{"compound": "AuAlClBr3", "system": "S substituting for Br (site 2 of 3) in a sheet, 1 in 18", "method": "r2SCAN", "M_tot per cell [Bohr magnetons]": 1, "max. atomic spin moment ms [Bohr magnetons]": 0.410}
{"compound": "W4MoS6Te4", "system": "Br substituting for S (site 2 of 6) in a sheet, 1 in 18", "method": "r2SCAN", "remark": "doubtful: the run may have ended in a false, metastable or unconverged electronic or spin state", "M_tot per cell [Bohr magnetons]": 0.000, "max. atomic spin moment ms [Bohr magnetons]": 0.000}